Computed values

Formula, Symmetry, Case, Functional, Remark, Effective mass of electrons [m0], expt.
SnGeSe2, Pmn21, -, DFT (LDA), doubtful, 0.18, -
rhombohedral GeZrO4, "R-3m, rhombohedral", constrained to the HfZrO4 lattice, DFT (r2SCAN), -, 0.57, -
trigonal GeBi3SbSe7, "P3m1, trigonal", -, r²SCAN+rVV10, -, 0.17, -
rhombohedral ordered Ge1.5Si1.5N4, "R-3m, rhombohedral", "+1.5% biaxial strain in (0001), no Poisson relaxation", PBE+D3(BJ), -, 0.32, -
tetragonal Pb2TiSnO6, "P4/mmm, tetragonal", -, DFT (PBEsol), doubtful, 0.71, -
trigonal diindium trioxide, "P3121, trigonal", -1% (11-20) biaxial strain, RPBE, -, 0.13, unstrained In2O3 (Ia-3): electron mass = 0.3 m_e (crystalline)
hexagonal ordered In0.5Ga0.5S, "P-6m2, hexagonal", -, r²SCAN+D4, -, 0.19, -
La4MgOS6, P63mc, "+3% uniaxial strain along [0001], other dimensions held", DFT (r2SCAN), doubtful, 2.70, -
cubic KLaZr2O6, "Fm-3m, cubic", -, DFT (r2SCAN), -, 2.91, -
LiAlO2, P41212, -0.8% biaxial strain in the (001) plane, DFT (r2SCAN), -, 0.48, -
wolframite-type ScTaO4, P2/c, "+3% uniaxial strain along [001], other dimensions held", DFT (PBE), doubtful, 1.70, -
trigonal ordered Cd0.25Mg0.75S0.625Se0.375, "P3m1, trigonal", -, mBJ, -, 0.38, -